Crystal, Space group, Functional, Volume per atom [Å3/atom]
monoclinic In4GaAs2Sb3, Cm, PBE+D3, 31.8